First-principles data

Formula & Symmetry & System & Functional & Remark & Surface energy [J m⁻²] & experiment \\
\hline
TiRhCoZn & F-43m & (110) surface, 4.2 Å film & r²SCAN+rVV10 & - & 2.5 & - \\
CaCO3(001) surface & #2 & 18.7 Å film & r²SCAN+rVV10 & - & 0.5 & CaCO3 (R-3c): surface energy 0.23 J/m² (single crystal, 298 K) \\
Ni2AuCu(100) surface & #119 & 5.5 Å film & DFT (LDA) & doubtful: it includes the strain energy of another functional's geometry & 2.6 & - \\
TiTa2W4(001) surface & #12 & 21.3 Å film & EAM (force field) & - & 3.1 & - \\
LuPb2(101) surface & #139 & 7.3 Å film & DFT-PBEsol & - & 0.8 & - \\
Pt2AgZn2(100) surface & #127 & 7.3 Å film & SCAN+rVV10 & doubtful: it includes the strain energy of another functional's geometry & 1.9 & - \\
Ba3Ge4(100) surface & #71 & 4.2 Å film & DFT-r2SCAN & - & 0.5 & - \\
MgHgZnS3(010) surface & #44 & 4.0 Å film & PET-OMat-S (machine-learned potential) & - & 0.3 & - \\
Ti(11-20) surface & #166 & 5.8 Å film & MS1 & doubtful: it includes the strain energy of another functional's geometry & 2.0 & Ti (P63/mmc): mean surface energy 1.7 J/m² \\
BaZnIn(010) surface & #12 & 10.0 Å film & PET-OMat-S (machine-learned potential) & - & 0.5 & - \\
Au3Ag2In & P-6m2 & (11-20) surface, 4.4 Å film & SevenNet-l3i5 (machine-learned potential) & - & 0.7 & - \\
LaTaSi3(11-20) surface & #194 & 12.4 Å film & DFT-r2SCAN & - & 1.7 & - \\
Ba5P4 & Cmce & (001) surface, 12.5 Å film & PET-OMat-S (machine-learned potential) & - & 0.3 & - \\
Sr2ScO3F(100) surface & #129 & 8.0 Å film & DFT-HSE06 & - & 0.8 & - \\
SrS3 & Aea2 & (100) surface, 6.7 Å film & HISS & doubtful: it includes the strain energy of another functional's geometry & 0.3 & - \\
Ti4AlSiC2 & P-6m2 & (11-20) surface, 6.1 Å film & DFT-HSE06 & doubtful: it includes the strain energy of another functional's geometry & 2.6 & - \\